Calculated properties

Within HSE03, SrCaScRuO6 [R3] is found to have a calculated VBM–CBM gap of 1.79 eV.